Calculated properties

beta-MoSi₂ was studied in PBEsol+DMFT, where its largest persistent d-electron local moment in the paramagnet equals 0.000 μB and its largest unscreened (instantaneous) d-shell local moment equals 1.674 μB.

MnRuP [P-62m] was studied in PBEsol+DMFT (remark: not the ground state), where its largest persistent d-electron local moment in the paramagnet equals 3.359 μB and its largest unscreened (instantaneous) d-shell local moment equals 3.551 μB.